Simulation summary

[r2SCANh] A15 Nb3Ge in Pm-3n: lattice constant a = 5.137 Å; vs observed: a = 5.17 Å (A15, prepared from the melt, probably Ge-deficient)